First-principles data

Within HSE06, arsenic substituting for aluminum in w-AlN (most stable configuration of each charge state) (remark: not checked against measurements) is found to have a minimum principal component of the elastic dipole tensor for q = 0 (positive = expansive) of 5.2 eV, an intermediate principal elastic dipole component, charge 0 (sign convention: positive = expansive) of 5.2 eV and a largest principal value of the elastic dipole tensor in charge state 0 (positive for lattice expansion) of 16.6 eV.
the gas-phase reaction WCl5(OH) → WCl4(OH) + Cl was studied in a collision-limit estimate on r2SCAN-D4//PBE0-D3(BJ) (remark: not checked against measurements), where its upper-bound log10 k(p→∞) at 200 °C, with k in s⁻¹ equals -9.0, its upper-bound log10 k(p→∞) at 300 °C, with k in s⁻¹ equals -4.5 and its upper-bound log10 k(p→∞) at 400 °C, with k in s⁻¹ equals -1.3.